Computed values

AuBS2 (P42/m) (temperature: 300) was studied in Boltzmann equation in PET-MAD, on a structure that the potential relaxed and DFT didn't, where its direction-averaged lattice thermal conductivity at 300 K from the phonon BTE with a machine-learning interatomic potential equals 10.19 W/(m·K), its lattice contribution to the thermal conductivity at 300 K, maximum over all directions (Boltzmann transport, machine-learnt potential) equals 12.69 W/(m·K), its phonon thermal conductivity κph in the direction where it is lowest, from the Boltzmann equation with an ML potential at 300 K equals 8.94 W/(m·K), its lattice thermal conductivity anisotropy ratio κ_max/κ_min at 300 K (BTE, machine-learned potential) equals 1.42, its isotropic average of κl at 300 K in the absence of isotopic disorder (MLFF-based Boltzmann transport calculation) equals 10.31 W/(m·K) and its avg. phonon linewidth/frequency (300 K, BTE, ML potential) equals 0.8 %.
Within Boltzmann equation in PET-OMat, on a structure that the potential relaxed and DFT didn't, Li2UO4 (C2/m) (temperature: 300) is found to have a direction-averaged lattice thermal conductivity at 300 K from the phonon BTE with a machine-learning interatomic potential of 8.67 W/(m·K), a lattice contribution to the thermal conductivity at 300 K, maximum over all directions (Boltzmann transport, machine-learnt potential) of 16.98 W/(m·K), a phonon thermal conductivity κph in the direction where it is lowest, from the Boltzmann equation with an ML potential at 300 K of 3.19 W/(m·K), a lattice thermal conductivity anisotropy ratio κ_max/κ_min at 300 K (BTE, machine-learned potential) of 5.32, an isotropic average of κl at 300 K in the absence of isotopic disorder (MLFF-based Boltzmann transport calculation) of 8.70 W/(m·K) and an avg. phonon linewidth/frequency (300 K, BTE, ML potential) of 2.2 %.
Within Boltzmann equation in PET-MAD (on a structure that the potential relaxed and DFT didn't), NaCaSb (Pnma) (temperature: 300) is found to have a direction-averaged lattice thermal conductivity at 300 K from the phonon BTE with a machine-learning interatomic potential of 1.90 W/(m·K), a lattice contribution to the thermal conductivity at 300 K, maximum over all directions (Boltzmann transport, machine-learnt potential) of 2.00 W/(m·K), a phonon thermal conductivity κph in the direction where it is lowest, from the Boltzmann equation with an ML potential at 300 K of 1.80 W/(m·K), a lattice thermal conductivity anisotropy ratio κ_max/κ_min at 300 K (BTE, machine-learned potential) of 1.13, an isotropic average of κl at 300 K in the absence of isotopic disorder (MLFF-based Boltzmann transport calculation) of 1.90 W/(m·K) and an avg. phonon linewidth/frequency (300 K, BTE, ML potential) of 1.9 %.
ZnCrO4 (Cmcm) (temperature: 300) was studied in Boltzmann equation in PET-MAD, on a structure that the potential relaxed and DFT didn't, where its direction-averaged lattice thermal conductivity at 300 K from the phonon BTE with a machine-learning interatomic potential equals 4.20 W/(m·K), its lattice contribution to the thermal conductivity at 300 K, maximum over all directions (Boltzmann transport, machine-learnt potential) equals 5.58 W/(m·K), its phonon thermal conductivity κph in the direction where it is lowest, from the Boltzmann equation with an ML potential at 300 K equals 3.32 W/(m·K), its lattice thermal conductivity anisotropy ratio κ_max/κ_min at 300 K (BTE, machine-learned potential) equals 1.68, its isotropic average of κl at 300 K in the absence of isotopic disorder (MLFF-based Boltzmann transport calculation) equals 4.25 W/(m·K) and its avg. phonon linewidth/frequency (300 K, BTE, ML potential) equals 3.4 %.